DFT results

At the SOGGA level, ilmenite-type O3TiZn in R-3 shows an enthalpy of formation of -2.43 eV/atom. Experimentally, it has a formation enthalpy of -309.1 kcal/mol (298 K).

According to PET-OMAD-S (machine-learned potential), Hf3CN2 in P-3m1 has an enthalpy of formation of -1.69 eV/atom.